[HISS] diamond cubic Si [Fd-3m], Au on Si's site next to interstitial C, net spin 2 μB at charge +1 and 1 μB at charge 0 (remark: the same atoms are lower as another defect; the spin is unsure; such values missed their lab check): emission FWHM at 0 K for electron capture in charge state +1 = 0.10 eV
[r2SCAN] alpha-Al2O3 [R-3c], Vac_O-F_O pair, net spin 0 μB at charge +3 and 1 μB at charge +2, in a metastable form at charge +3 (remark: the pair isn't bound at some charges; such values missed their lab check): emission FWHM at 0 K for electron capture in charge state +3 = 0.75 eV